First-principles data

Crystal & Space group & System & Theory & Remark & CQ(⁶⁹Ga) [MHz] & N↑ − N↓ in the atom's Voronoi cell [electrons] \\
\hline
beta-gallium oxide & - & point defect Cr_Ga, charge 0, spin 3/2, on the Ga site with 6 O at a mean 2.00 Å, about Cs symmetry, nucleus: Ga with 6 O at 1.94 to 2.09 Å, 3.04 Å from the atom with the most spin, mean of 2 alike & r2SCAN on HSE06 geometries & - & 10.7 & 0.005 \\
wurtzite gallium nitride & - & point defect Cr_Ga, charge 0, spin 3/2, about C1 symmetry, nucleus: Ga with 4 N at 1.95 to 1.96 Å, 3.2 Å from the atom with the most spin, mean of 2 alike & PBEsol on HSE06 geometries & - & 2.94 & 0.012 \\
InGaZnO4 & P2/m & F on O's site next to interstitial F, Ga and Zn ordered in rows, charge +2, spin 1, on the O site with 2 Ga and 2 Zn at a mean 1.99 Å, about C1 symmetry, nucleus: Ga with 5 O at 1.87 to 2.07 Å, 1.94 Å from the atom with the most spin & PBEsol on HSE06 geometries & the defect's images may have set the spin's place & 13.6 & -0.004 \\